Simulation summary

- InGa$_{4}$P$_{2}$As$_{3}$ (space group Imm2, orthorhombic), -3% strain applied along the [010] axis: HSE cell volume per atom 22.4 Å³ per atom